Calculated properties

- Fr2TlCuI6 (Fm-3m): r2SCAN+rVV10 volume 40.1 Å³/atom
- In5Np2Cl12 (C2/m): r2SCAN+U volume 29.2 Å³/atom
- YIr2Ga5 (Immm): r2SCAN unscreened plasma energy of free electrons 4.60 eV, least unscreened plasma energy over polarisations 4.16 eV, lowest plasmon 15.14 eV, sunlight absorbed by an opaque piece 41 %, daylight through a 10 nm film 23 %, width of hyperbolic range 0.00 eV
- HfNb3Ga2C2 (P3m1): r2SCAN absorption of a small sphere in water (400 to 700 nm) 12 μm²/μm³, absorption of a small sphere in water (700 to 1350 nm) 5.2 μm²/μm³